Calculations on Ba2BiI (#166) with evGW0@r2SCAN yield a calculated smallest direct gap of 1.916 eV.
With CHGNet 0.3.0+D3(BJ) (machine-learned potential), we obtain for InGa3P3As (R3m) (remark: without LO-TO splitting) a highest zone-center phonon frequency of 244 cm⁻¹.
With evGW0@r2SCAN, we obtain for Ti4Ni4In2BiSb (I-4) a calculated band gap of 0.81 eV.
Calculations on Ce4Mn4Si3Ge (#107) with hybrid DFT (HSE06) yield a formation energy of 0.02 eV per atom.
Calculations on stannite Cu2HgSnSe4 (I-42m) with DFT (r2SCAN) yield a lowest optical phonon at the zone centre (negative if imaginary) of 35.98 cm⁻¹.
With SCAN, we obtain for ZrMoS4 (#59) (under uniaxial strain of +3.6% in the [100] direction, other dimensions fixed) a calculated band gap of 0.00 eV.
Calculations on CsRbAgSb (Ama2) (+1.5% biaxial strain in the (001) plane) with DFT-PBEsol yield an energy relative to the unstrained cell of 1.921 meV/atom and a mean in-plane stress, positive in tension of 0.522 GPa.
With r2SCAN+rVV10, we obtain for Hf2NbIn (Cmmm) a volume of 20.6 Å³ per atom.